## scandium aluminum boride ScAlB4 (space group P6/mmm, hexagonal), superlattice, 1/1 stacking
mBEEF results
formation enthalpy: -0.4 eV per atom